{"formula": "W on Hf's site near the interface of amorphous HfO2 on amorphous SiO2", "case": "0.3 Å into the amorphous HfO2 from interface 2, at a site bonded to 7 O", "xc": "DFT-HSE06", "remark": "one site in one model; includes a wider rearrangement of the stack; not converged with the cell's size; this method missed its lab check", "vertical CTL (-2 → -3) referenced to the VBM of a-HfO2 [eV]": 5.49, "E_relax after vertical transition (-2 → -3) [eV]": 1.13, "vertical CTL (-3 → -2) referenced to the VBM of a-HfO2 [eV]": 3.20, "E_relax after vertical transition (-3 → -2) [eV]": 1.15, "ΔQ = (Σ mi ΔR_i²)^½ between charge states -2 and -3 [amu^½ Å]": 3.2}